{"compound": "Cd4TeSe3", "space_group": "P-43m", "system": "negative charge carriers (e⁻)", "method": "r2SCAN with spin–orbit coupling", "Seebeck coefficient at 600 K and a carrier concentration of 1e+18 cm⁻³ [uV/K]": -288, "Seebeck coefficient at 600 K and a carrier concentration of 1e+19 cm⁻³ [uV/K]": -123}